{"compound": "ordered Hf0.25Ti0.75Pd3", "space_group": "P4/mmm, No. 123", "method": "r²SCAN", "position of the reflectivity dip [nm]": 460, "reflectivity at the dip [%]": 57}
{"compound": "strontium gallium germanide SrGaGe", "space_group": "P3m1, No. 156", "method": "r²SCAN", "position of the reflectivity dip [nm]": 440, "reflectivity at the dip [%]": 38}
{"compound": "Ir2PdZn9 intermetallic", "space_group": "P4/mmm, No. 123", "method": "r²SCAN", "position of the reflectivity dip [nm]": 420, "reflectivity at the dip [%]": 38}
{"compound": "TiS", "space_group": "P-6m2", "method": "r²SCAN", "position of the reflectivity dip [nm]": 400, "reflectivity at the dip [%]": 39}
{"compound": "As2GeLa4Te", "space_group": "P2/m, No. 10", "method": "r2SCAN+rVV10", "position of the reflectivity dip [nm]": 580, "reflectivity at the dip [%]": 31}
{"compound": "AsTe3Y4", "space_group": "Cmmm, No. 65", "method": "r2SCAN+rVV10", "position of the reflectivity dip [nm]": 580, "reflectivity at the dip [%]": 19}
{"compound": "LaY2SnC", "space_group": "P4/mmm", "method": "r²SCAN", "position of the reflectivity dip [nm]": 460, "reflectivity at the dip [%]": 39}
{"compound": "Sc6MnSn2 intermetallic", "space_group": "P-62m, No. 189", "method": "r²SCAN", "position of the reflectivity dip [nm]": 400, "reflectivity at the dip [%]": 37}
{"compound": "Ca4NTe2", "space_group": "I4/mmm, No. 139", "method": "r2SCAN+rVV10", "position of the reflectivity dip [nm]": 640, "reflectivity at the dip [%]": 8}
{"compound": "scandium nickel copper carbide Sc2NiCuC", "space_group": "P4/mmm, No. 123", "method": "r²SCAN", "position of the reflectivity dip [nm]": 680, "reflectivity at the dip [%]": 44}
{"compound": "strontium yttrium tin sulfide Sr2Y2Sn2S", "space_group": "I4/mmm, No. 139", "method": "r²SCAN", "position of the reflectivity dip [nm]": 390, "reflectivity at the dip [%]": 35}
{"compound": "rubidium magnesium gallium antimonide Rb2MgGaSb2", "space_group": "Ibam, No. 72", "method": "r2SCAN+rVV10", "position of the reflectivity dip [nm]": 470, "reflectivity at the dip [%]": 31}
{"compound": "yttrium iridium gallium germanide Y3IrGa3Ge2", "space_group": "P-62m, No. 189", "method": "r²SCAN", "position of the reflectivity dip [nm]": 560, "reflectivity at the dip [%]": 48}
{"compound": "Fe2Ni intermetallic", "space_group": "Cmcm, No. 63", "method": "r²SCAN", "position of the reflectivity dip [nm]": 390, "reflectivity at the dip [%]": 53}
{"compound": "Mg4ZnGa5", "space_group": "P4/mmm", "method": "r²SCAN", "position of the reflectivity dip [nm]": 500, "reflectivity at the dip [%]": 63}
{"compound": "AgNTe2", "space_group": "Cmmm, No. 65", "method": "r2SCAN+rVV10", "position of the reflectivity dip [nm]": 410, "reflectivity at the dip [%]": 14}
{"compound": "Ti2RhZn intermetallic", "space_group": "P4/mmm, No. 123", "method": "r²SCAN", "position of the reflectivity dip [nm]": 420, "reflectivity at the dip [%]": 41}
{"compound": "Ca2Au3Sn intermetallic", "space_group": "Pmm2, No. 25", "method": "r²SCAN", "position of the reflectivity dip [nm]": 530, "reflectivity at the dip [%]": 47}
{"compound": "lanthanum titanium silicide LaTiSi3", "space_group": "P63/mmc, No. 194", "method": "r²SCAN", "position of the reflectivity dip [nm]": 550, "reflectivity at the dip [%]": 45}
{"compound": "Sc5Rh4Ag intermetallic", "space_group": "P4/mmm, No. 123", "method": "r²SCAN", "position of the reflectivity dip [nm]": 420, "reflectivity at the dip [%]": 29}
{"compound": "LaYRhZn intermetallic", "space_group": "F-43m, No. 216", "method": "r²SCAN", "position of the reflectivity dip [nm]": 580, "reflectivity at the dip [%]": 35}
{"compound": "YIrAl2 intermetallic", "space_group": "Cmcm, No. 63", "method": "r²SCAN", "position of the reflectivity dip [nm]": 440, "reflectivity at the dip [%]": 44}
{"compound": "Y4GeSb2As", "space_group": "P2/m", "method": "r2SCAN+rVV10", "position of the reflectivity dip [nm]": 480, "reflectivity at the dip [%]": 28}
{"compound": "HfZrIr intermetallic", "space_group": "Pnma, No. 62", "method": "r²SCAN", "position of the reflectivity dip [nm]": 430, "reflectivity at the dip [%]": 42}